ωB97X-D3(BJ) run on reactant complex of the gas-phase ligand exchange Pt(MeCp)(CH3)3 + AlCl3 → Pt(MeCp)(CH3)2Cl + Al(CH3)Cl2, calculated as a singlet finished: Al-C distance (bond that the reaction forms) = 2.35 Å, Al-C Mayer bond order (bond that the reaction forms) = 0.36
ωB97X-D3(BJ) run on intermediate formed when Al(CH3)3 undergoes gas-phase ligand exchange with AlI3 to yield Al(CH3)2I and Al(CH3)I2, singlet state, after bond formation but before bond cleavage finished: Al-C distance (bond that the reaction forms) = 2.05 Å, Al-C Mayer bond order (bond that the reaction forms) = 0.78
PBE0-D3(BJ) run on gaseous Al(C2H5)F2 finished: Al-C distance (centre to ligand) = 1.935 Å, Al-F distance (centre to ligand) = 1.645 Å, intrinsic atomic orbital charge on the central Al = 1.55 e, Bader charge on the central Al = 2.44 e
ωB97X-D3(BJ) run on the reactant complex of the gas-phase ligand exchange Al(CH3)2Cl + Al(C2H5)3 → Al(C2H5)(CH3)Cl + Al(C2H5)2(CH3), singlet finished: Al-C distance (longer bond that the reaction forms) = 3.75 Å, Al-C Mayer bond order (longer bond that the reaction forms) = 0.00
ωB97X-D3(BJ) run on transition structure for formation of Rh(CH2CHCH2)2Cl and Al(CH2CHCH2)(CH3)2 via gas-phase ligand exchange of Rh(CH2CHCH2)3 with Al(CH3)2Cl, step 1 of the 2-step path with 2S+1 = 1 finished: Al-C distance (bond that the reaction forms) = 2.10 Å, Al-C Mayer bond order (bond that the reaction forms) = 0.69
ωB97X-D3(BJ) run on the reactant complex of the gas-phase reaction Al(CH3CH(CH3)O)(CH3)2 + SiH3OH → Al(CH3CH(CH3)O)(OSiH3)(CH3) + CH4, singlet; second reactant: a molecular model of a lone silanol, in its smallest model; surface modeled: silica finished: Al-C distance (bond that the reaction breaks) = 1.95 Å, Al-C Mayer bond order (bond that the reaction breaks) = 1.09, H-O distance (bond that the reaction breaks) = 0.96 Å, H-O Mayer bond order (bond that the reaction breaks) = 0.94, Al-O distance (bond that the reaction forms) = 1.88 Å, Al-O Mayer bond order (bond that the reaction forms) = 0.56
ωB97X-D3(BJ) run on the gas-phase ligand exchange Al(CH3)2Cl + Al(C2H5)3 → Al(C2H5)(CH3)2 + Al(C2H5)2Cl finished: Al-C distance (new bond in the first product) = 1.96 Å, Al-C Mayer bond order (new bond in the first product) = 1.01, Hirshfeld charge on the Al in the first product = 0.58 e, Al-Cl distance (new bond in the second product) = 2.11 Å, Al-Cl Mayer bond order (new bond in the second product) = 1.14, Hirshfeld charge on the Al in the second product = 0.56 e
ωB97X-D3(BJ) run on initial complex formed by AlH(CH3)2 and SiH2Cl2 en route to AlH(SiHCl2)(CH3) and CH4 via gas-phase silylation, calculated as a singlet finished: Al-C distance (bond that the reaction breaks) = 1.95 Å, Al-C Mayer bond order (bond that the reaction breaks) = 1.08, H-Si distance (bond that the reaction breaks) = 1.47 Å, H-Si Mayer bond order (bond that the reaction breaks) = 0.95, Al-Si distance (bond that the reaction forms) = 3.19 Å, Al-Si Mayer bond order (bond that the reaction forms) = 0.10
ωB97X-D3(BJ) run on reactant complex of the gas-phase ligand exchange Ru(C2H5)Cp(CO)2 + AlH(CH3)2 → RuHCp(CO)2 + Al(C2H5)(CH3)2, calculated as a singlet finished: Al-C distance (bond that the reaction forms) = 3.03 Å, Al-C Mayer bond order (bond that the reaction forms) = 0.06
ωB97X-D3(BJ) run on intermediate formed when Rh(CH2CHCH2)3 undergoes gas-phase ligand exchange with AlH3 to yield RhH(CH2CHCH2)2 and AlH2(CH2CHCH2), singlet state, after bond formation but before bond cleavage finished: Al-C distance (bond that the reaction forms) = 2.02 Å, Al-C Mayer bond order (bond that the reaction forms) = 0.93
ωB97X-D3(BJ) run on gas-phase formation of Al(CH3)2I and CH4 from Al(CH3)3 and HI by protonolysis finished: Al-C distance (reacting bond in the first reactant) = 1.96 Å, Al-C Mayer bond order (reacting bond in the first reactant) = 1.05, Hirshfeld charge on the Al in the first reactant = 0.59 e, H-I distance (reacting bond in the second reactant) = 1.61 Å, H-I Mayer bond order (reacting bond in the second reactant) = 0.99
ωB97X-D3(BJ) run on the gas-phase reaction Al(CH3CH(CH3)O)(CH3)2 + Si(OH)(NH2)3 → Al(CH3CH(CH3)O)(OSi(NH2)3)(CH3) + CH4, second reactant: a molecular model of a silanol on nitride; surface modeled: silicon nitride finished: Al-C distance (reacting bond in the first reactant) = 1.95 Å, Al-C Mayer bond order (reacting bond in the first reactant) = 1.08, Hirshfeld charge on the Al in the first reactant = 0.61 e, H-O distance (reacting bond in the second reactant) = 0.96 Å, H-O Mayer bond order (reacting bond in the second reactant) = 0.94
ωB97X-D3(BJ) run on gaseous AlMe(NiPr2)⁻, singlet, anion of: (diisopropylamido)(methyl)aluminium finished: Al-C distance (center to ligand) = 2.060 Å, Al-N distance = 1.885 Å, C-Al-N angle = 107 degrees
ωB97X-D3(BJ) run on intermediate of the gas-phase ligand exchange Ni(CH2CHCH2)Cp + AlCl3 → Ni(CH2CHCH2)Cl + AlCpCl2, singlet state, after bond formation but before bond cleavage (remark: spin-contaminated) finished: Al-C distance (bond that the reaction forms) = 2.03 Å, Al-C Mayer bond order (bond that the reaction forms) = 0.94
ωB97X-D3(BJ) run on an intermediate of the gas-phase ligand exchange CoCp(CO)2 + AlH3 → CoH(CO)2 + AlH2Cp, singlet, with both the old and the new bonds finished: Al-C distance (bond that the reaction forms) = 2.11 Å, Al-C Mayer bond order (bond that the reaction forms) = 0.83
PBE0-D3(BJ) run on gaseous AlMeCl2(NHMe2) finished: Al-C distance (centre to ligand) = 1.947 Å, Al-Cl distance (centre to ligand) = 2.141 Å, Al-N distance (centre to ligand) = 2.019 Å, intrinsic atomic orbital charge on the central Al = 1.00 e, Bader charge on the central Al = 2.40 e
ωB97X-D3(BJ) run on gaseous AlCp⁺, doublet, cation of: (cyclopentadienyl)aluminium finished: Al-C distance (center to ligand) = 2.142 Å
ωB97X-D3(BJ) run on transition state of the gas-phase ligand exchange WH2Cp2 + AlH3 → WH3Cp + AlH2Cp, step 1 of the 2-step triplet mechanism finished: Al-C distance (bond that the reaction forms) = 2.73 Å, Al-C Mayer bond order (bond that the reaction forms) = 0.24
ωB97X-D3(BJ) run on the product complex of the gas-phase ligand exchange AlH(CH3)2 + SiCl4 → AlH(CH3)Cl + SiCl3CH3, singlet finished: Al-C distance (bond that the reaction breaks) = 3.71 Å, Al-C Mayer bond order (bond that the reaction breaks) = 0.00, Si-Cl distance (bond that the reaction breaks) = 3.79 Å, Si-Cl Mayer bond order (bond that the reaction breaks) = 0.02, Al-Cl distance (bond that the reaction forms) = 2.13 Å, Al-Cl Mayer bond order (bond that the reaction forms) = 1.06
ωB97X-D3(BJ) run on the transition state of the gas-phase ligand exchange Rh(C2H4)2Cp + Al(CH3)3 → Rh(C2H4)2(CH3) + Al(CH3)2Cp, singlet path, step 2 of 2 finished: Al-C distance (bond that the reaction forms) = 2.18 Å, Al-C Mayer bond order (bond that the reaction forms) = 0.54
ωB97X-D3(BJ) run on gaseous AlMe(AsH3), name: (arsine)(methyl)aluminium finished: Al-C distance = 2.014 Å, Al-As distance = 3.132 Å, As-Al-C angle = 77 degrees
ωB97X-D3(BJ) run on reactant complex (RC) for the ligand-exchange reaction Rh(CH2CHCH2)3 + Al(C2H5)3 → Rh(CH2CHCH2)2(C2H5) + Al(CH2CHCH2)(C2H5)2 in the gas phase, calculated as a singlet finished: Al-C distance (bond that the reaction forms) = 2.82 Å, Al-C Mayer bond order (bond that the reaction forms) = 0.12
ωB97X-D3(BJ) run on transition state of the gas-phase ligand exchange Ru(MeCp)2 + AlH3 → RuH(MeCp) + AlH2(MeCp), step 1 of the 2-step path with 2S+1 = 1 finished: Al-C distance (bond that the reaction forms) = 2.24 Å, Al-C Mayer bond order (bond that the reaction forms) = 0.47
ωB97X-D3(BJ) run on reactant complex of the gas-phase ligand exchange Ni(CH2CHCH2)Cp + AlCl3 → NiCpCl + Al(CH2CHCH2)Cl2, calculated as a singlet (remark: spin-contaminated) finished: Al-C distance (bond that the reaction forms) = 3.20 Å, Al-C Mayer bond order (bond that the reaction forms) = 0.02